Simulation summary

interstitial H atom close to the interface of amorphous HfO2 with single-layer WS2, site in a-HfO2 at 6.0 Å from interface no. 1, bound to 1 O in the +1 state and to 2 Hf in the -1 state / HSE06+D3(BJ) (remark: one site in one model; a metastable level; this method missed its lab check) / E(0/-1) − E_v, 1L-WS2 0.94 eV / depth of the (0/-1) trap level below the conduction band edge of monolayer WS2 1.13 eV / (0/-1) charge transition level above the a-HfO2 VBM 2.24 eV / depth of the (0/-1) defect level below the conduction band edge of amorphous HfO2 3.32 eV